La₂Rh₃Sn₅ (space group Ibam, no. 72) | DFT-r2SCAN | magnetic moment 0.00 μ_B/atom
Cs₂CoCl₆ (space group Fm-3m, no. 225) | r²SCAN+U+rVV10 | formation energy from the elements -1.33 eV per atom
AuBe₂ (space group Fd-3m, no. 227) | DFT-r2SCAN | magnetic moment 0.00 μ_B/atom
Ba₂Pt₂In (space group C2/c, no. 15) | DFT-r2SCAN | theoretical band gap 0.00 eV